Calculated properties

| formula | symmetry | case | method | surface energy [J/m²] |
|---|---|---|---|---|
| barium gold oxide Ba3AuO4 | Cmmm | (110)-oriented surface | r2SCAN+rVV10 | 0.57 |